HSE06 gives SnGeSi2O8 in Pm a theoretical direct band gap of 4.332 eV and a hole eff. mass (directional harmonic avg.) of 1.366 m0.